Calculated properties

rev-vdW-DF2 predicts that ScBr3 adsorbed on the (111) face of Al3Sc terminated by both aluminum and scandium and already bearing 10.3 scandium adatoms per square nanometer (surface cell area 1.16 nm²) (remark: an adsorbed state may be short-lived; it may split as it lands) has a nearest-neighbor distance from adsorbate Sc to surface Sc of 2.89 Å, a shortest Br–Sc bond length between adsorbate and surface of 2.64 Å and a scandium–bromine bond length in the adsorbate of 2.65 Å.